Computed values

α-cristobalite SiO2(101) surface with 4.9 single silanol groups/nm², reaction Mg-O-H* + InMe3 → Mg-O-InMe2* + CH4 (next cycle's ligand exchange; following O-H* + MgCp2 → O-Mg(C5H5)* + CpH and then O-Mg(C5H5)* + H2O → O-Mg(OH)* + CpH; the grafted Mg is bonded to two O and one OH of the surface), simulation cell of area 1.63 nm² | HSE06-D3(BJ)//r2SCAN+rVV10 (remark: r2SCAN+rVV10 missed its lab check on barriers; the reference surface relaxed to a lower form; the starting fragment isn't quite the equation's) | intrinsic activation energy (adsorbed state to transition state): 0.41 eV | E(TS) − E(separated reactants): -0.76 eV | backward activation energy from the adsorbed product complex: 1.53 eV